Simulation summary

We ran r²SCAN+rVV10//PBE0-D3(BJ) on the gas-phase reaction Al(CH3CH(CH2)CH3)2F → AlH(CH3CH(CH2)CH3)F + CH3C(CH2)CH3 (remark: the same calculation in ωB97M-V missed its lab check) and found that its ΔrH(298 K) is 109.9 kJ/mol.
We ran r²SCAN+rVV10//PBE0-D3(BJ) on the gas-phase reaction AlBrI2 → AlI2 + Br (remark: not checked against measurements) and found that its ΔrH(298 K) is 392.6 kJ/mol.
When the gas-phase reaction CoH(PF3)4 → Co(PF3)4 + H is calculated with RPBE//PBE0-D3(BJ) (remark: not checked against measurements), the ΔrH(298 K) is 264.9 kJ/mol.
We ran optB88-vdW//PBE0-D3(BJ) on the gas-phase reaction Al(iPr-amd)I2 → Al(CH3)I2 + CH3CH(CH3)NCNCH(CH3)CH3 (iPr-amd: N,N'-diisopropylacetamidinate) (remark: not checked against measurements) and found that its ΔrH(298 K) is 263.1 kJ/mol.
When the gas-phase abstraction Si(CH3)3(N(CH3)2) + H → Si(CH2)(CH3)2(N(CH3)2) + H2 is calculated with PW6B95-D3(BJ)//ωB97X-D3(BJ), the ΔrH(298 K) is -11.0 kJ/mol.
When the gas-phase reaction SnMe3(NHEt) → SnMe3(NH2) + C2H4 is calculated with PBE0-D3(BJ) (remark: not checked against measurements), the ΔH_rxn at 298 K is 76.8 kJ/mol and the ΔS of reaction at T = 298 K and p = 1 bar is 160 J/(mol K).
We ran ωB97M(2)//PBE0-D3(BJ) on the gas-phase reaction NbH(NMe2)4 → Nb(NMe2)3 + HNMe2 (remark: not checked against measurements) and found that its ΔH_rxn at 298 K is 175.6 kJ/mol.
When the gas-phase reaction AlH2(OMe) → AlH3 + HCHO is calculated with CCSD(T)//PBE0-D3(BJ) (remark: not checked against measurements), the ΔH_rxn at 298 K is 221.8 kJ/mol.
When the gas-phase reaction AlMe2(OiPr) → AlHMe2 + Me2CO is calculated with r²SCAN-D4//PBE0-D3(BJ) (remark: not checked against measurements), the ΔH_rxn at 298 K is 190.6 kJ/mol.
We ran optB88-vdW//PBE0-D3(BJ) on the gas-phase reaction AlH2(Me-amd) → AlH(CH3NC(CH2)NCH3) + H2 (Me-amd: N,N'-dimethylacetamidinate) (remark: the same calculation in ωB97M-V missed its lab check) and found that its ΔrH(298 K) is 143.7 kJ/mol.
We ran ωB97M(2)//PBE0-D3(BJ) on the gas-phase reaction Si(vinyl)Cl3 → SiHCl3 + C2H2 (remark: not checked against measurements) and found that its ΔH_rxn at 298 K is 187.6 kJ/mol.
We ran CCSD(T)//PBE0-D3(BJ) on the gas-phase reaction WO2HBr → WO2 + HBr (remark: not checked against measurements) and found that its ΔH_rxn at 298 K is 358.0 kJ/mol.
We ran PW6B95-D3(BJ)//ωB97X-D3(BJ) on the gas-phase ligand exchange BBr3 + SiH2Cl2 → BBr2Cl + SiH2BrCl (remark: not checked against measurements) and found that its ΔrH(298 K) is -6.2 kJ/mol.
When the gas-phase reaction Hf(N(CH3)2)3Cp + SiH3OH → Hf(N(CH3)2)3(OSiH3) + CpH (second reactant: a molecular model of a lone silanol, in its smallest model; surface modeled: silica) is calculated with PW6B95-D3(BJ)//ωB97X-D3(BJ) (remark: not checked against measurements), the ΔrH(298 K) is -7.5 kJ/mol.
We ran CCSD(T)//ωB97X-D3(BJ) on the gas-phase reaction H2O + cyclo[OSiH2OSiH2OSiH2OSiH2] → HOSiH2OSiH2OSiH2OSiH2OH (second reactant: a molecular model of a siloxane ring of four Si; surface modeled: silica) (remark: not checked against measurements) and found that its ΔrH(298 K) is -1.3 kJ/mol.
When the gas-phase protolysis Ni(CH2CHCH2)Cp + N2H4 → Ni(NH2NH)Cp + CH3CHCH2 is calculated with PBE0-D3(BJ)//ωB97X-D3(BJ) (remark: the same calculation in ωB97M-V missed its lab check on transition metals' reaction enthalpies), the ΔrH(298 K) is 27.5 kJ/mol.
When the gas-phase insertion reaction of SiCl2 with TiF4 giving Ti(SiCl2F)F3 is calculated with PBE0-D3(BJ)//ωB97X-D3(BJ) (remark: the same calculation in ωB97M-V missed its lab check on transition metals' reaction enthalpies), the ΔrH(298 K) is -90.1 kJ/mol.
We ran ωB97M-V//PBE0-D3(BJ) on the gas-phase reaction MoO2Cl2 → MoO2Cl + Cl and found that its ΔrH(298 K) is 401.9 kJ/mol.
When the gas-phase reaction Al(CH3CH(CH3)O)(CH3)2 + SiH3OSiOSiH3 → Al(Si(CH3)(OSiH3)2)(CH3CH(CH3)O)(CH3) (second reactant: a molecular model of a twofold Si, which is a silylene; surface modeled: silica) is calculated with r²SCAN-D4//ωB97X-D3(BJ) (remark: not checked against measurements; the new group bends back onto the metal, which a surface may not allow), the ΔrH(298 K) is -150.1 kJ/mol.
We ran ωB97M(2)//PBE0-D3(BJ) on the gas-phase reaction Mg(NEt2)2 → Mg(NHEt)(NEt2) + C2H4 (remark: not checked against measurements) and found that its ΔH_rxn at 298 K is 86.1 kJ/mol.
When the gas-phase insertion reaction of SiH2 with SiBr4 giving SiH2BrSiBr3 is calculated with r²SCAN-D4//ωB97X-D3(BJ), the ΔrH(298 K) is -261.8 kJ/mol.
We ran ωB97M-V//ωB97X-D3(BJ) (ωB97X-V for some structures) on the oxidative addition Ru(C6H6)(g) + SiH2Cl2(g) → RuH(SiHCl2)(C6H6)(g) (remark: this method missed its lab check on transition metals' reaction enthalpies) and found that its ΔrH(298 K) is -239.9 kJ/mol, its Gibbs free energy of reaction at 100 °C and 1 bar is -175.7 kJ/mol, its Gibbs free energy of reaction at 200 °C and 1 bar is -157.7 kJ/mol, its Gibbs free energy of reaction at 300 °C and 1 bar is -139.9 kJ/mol and its Gibbs free energy of reaction at 400 °C and 1 bar is -122.1 kJ/mol.
When the gas-phase reaction SiH2(NMe2)2 → SiH(NMe2) + HNMe2 is calculated with r²SCAN-D4//PBE0-D3(BJ) (remark: not checked against measurements), the ΔH_rxn at 298 K is 217.7 kJ/mol.
We ran CCSD(T)//PBE0-D3(BJ) on the gas-phase reaction Si(NMe2)4 + NH3 → Si(NH2)(NMe2)3 + HNMe2 (remark: not checked against measurements) and found that its ΔH_rxn at 298 K is 9.1 kJ/mol.
When the gas-phase reaction WO2Cl2 + CH3OH → WO2(CH3O)Cl + HCl is calculated with ωB97M-V//ωB97X-D3(BJ) (remark: this method missed its lab check on transition metals' reaction enthalpies), the ΔrH(298 K) is -3.5 kJ/mol, the Gibbs free energy of reaction at 100 °C and 1 bar is -1.7 kJ/mol, the Gibbs free energy of reaction at 200 °C and 1 bar is -0.6 kJ/mol, the Gibbs free energy of reaction at 300 °C and 1 bar is 0.4 kJ/mol and the Gibbs free energy of reaction at 400 °C and 1 bar is 1.4 kJ/mol.
When the metathesis reaction Ga(CH3)3 + SiCl4 → Ga(CH3)2Cl + SiCl3CH3 in the gas phase is calculated with ωB97M-V//ωB97X-D3(BJ) (remark: not checked against measurements), the ΔrH(298 K) is -81.6 kJ/mol, the Gibbs free energy of reaction at 100 °C and 1 bar is -86.1 kJ/mol, the Gibbs free energy of reaction at 200 °C and 1 bar is -87.7 kJ/mol, the Gibbs free energy of reaction at 300 °C and 1 bar is -89.3 kJ/mol and the Gibbs free energy of reaction at 400 °C and 1 bar is -90.9 kJ/mol.
We ran ωB97M(2)//PBE0-D3(BJ) on the gas-phase reaction cyclo[CH(CH2CH3)CH2CH2CH2CH2CH2] → cyclo[CH(CH2)CH2CH2CH2CH2CH2] + CH3 (remark: not checked against measurements) and found that its ΔrH(298 K) is 378.5 kJ/mol.
When the gas-phase abstraction Co(tmeda)Cl2 + H → Co(CH3N(CH2)CH2CH2N(CH3)CH3)Cl2 + H2 (tmeda: tetramethylethylenediamine) is calculated with PW6B95-D3(BJ)//ωB97X-D3(BJ) (remark: the same calculation in ωB97M-V missed its lab check on transition metals' reaction enthalpies; spin-contaminated), the ΔrH(298 K) is -82.1 kJ/mol.
When the gas-phase reaction Si(CH3)3(OC(CH3)(CHC(CH3)(O))) → Si(CH3)3(OC(CH2)(CHC(CH3)(O))) + H is calculated with RPBE//PBE0-D3(BJ) (remark: not checked against measurements), the ΔrH(298 K) is 344.9 kJ/mol.
When the gas-phase reaction SiCl3(CH2CH2CH3) + SiF(OSiH3)3 → SiFCl2(CH2CH2CH3) + SiCl(OSiH3)3 (second reactant: a molecular model of a fluoride; surface modeled: silica) is calculated with r²SCAN-D4//ωB97X-D3(BJ) (remark: not checked against measurements), the ΔrH(298 K) is 1.5 kJ/mol.
We ran r²SCAN-D4//ωB97X-D3(BJ) on the gas-phase reaction HfCpCl3 + C6H5OH → Hf(OC6H5)Cl3 + CpH (second reactant: a molecular model of a phenolic hydroxyl; surface modeled: an oxidised carbon mask, or a resist) (remark: not checked against measurements) and found that its ΔrH(298 K) is 14.8 kJ/mol.
When the gas-phase reaction SiH2Br2 + H2O → SiHBr2(OH) + H2 is calculated with ωB97M-V//PBE0-D3(BJ), the ΔH_rxn at 298 K is -95.5 kJ/mol, the free energy change ΔG for the reaction at 298 K, 1 bar is -88 kJ/mol, the free energy change ΔG for the reaction at 500 K, 1 bar is -84 kJ/mol and the free energy change ΔG for the reaction at 700 K, 1 bar is -81 kJ/mol.